First-principles data

According to r2SCAN meta-GGA, the (10-12) face of PbZr<sub>2</sub>C MAX phase has a surface energy of 1.67 J/m2.
According to r2SCAN meta-GGA, Ga<sub>8</sub>Ti<sub>12</sub>N<sub>3</sub>S (R32, rhombohedral) (no spin) has an energy of formation of -0.98 eV/atom.
At the r²SCAN+rVV10 level, KSbP<sub>2</sub>Se<sub>6</sub> (P2<sub>1</sub>, monoclinic) shows a bulk modulus of 19 GPa.
According to r²SCAN+rVV10, the (0001) face of BS (boron monosulfide) (P6<sub>3</sub>/mmc, hexagonal) has a surface energy of 0.15 J/m2.